DFT results

crystal & symmetry & functional & result \\
\hline
C$_{2}$GePb & No. 160 & MS2 & D(E) averaged from about 0.2 eV below to about 0.2 eV above E$_{F}$ 0.296 states/eV per atom; average v$_{F}$ 6.848 10⁵ m/s \\
CsF$_{6}$KPt & No. 216 & DFT-PBE & effective mass of electrons 2.63 m0 \\
MoPt2Si3 & Pmc21 & LAK & D(E) averaged from about 0.4 eV below to about 0.4 eV above E$_{F}$ 0.199 states/eV per atom \\
HfPPdZr & No. 11 & DFT-PBE & D(E) averaged from about 0.2 eV below to about 0.2 eV above E$_{F}$ 0.689 states/eV per atom \\